DFT results

Q: What does DFT (PBEsol) give for AlBN2 (#160) (at 15 gigapascals)?
A: The volume per atom is 7.7 Å^3/atom.

Q: What does HSE06 hybrid DFT give for CaIrRuGe2 (I-4m2)?
A: The computed band gap Eg is 0.00 eV.

Q: What does r2SCAN meta-GGA give for Lu2BiAsO8 (#5) (+2.4% (001) biaxial strain, out-of-plane dimension fixed)?
A: The lowest ω_opt(Γ) (< 0 if imaginary) is 59.98 1/cm, the orientationally averaged electronic relative permittivity εr,∞ is 4.660 and the long-wavelength refractive index n∞ averaged over polarisation directions is 2.159.

Q: What does AM05 give for LiYPtSi (#216) (remark: without LO-TO splitting)?
A: The highest optical phonon frequency at Γ is 379 1/cm.